At the MGGAC level, a neutral H interstitial in Ca2RhPt3 in R-3m (24-atom cell) shows a near-Fermi-level density of states (DOS, window half-width ≈ 0.4 eV) of 0.506 states/eV per atom.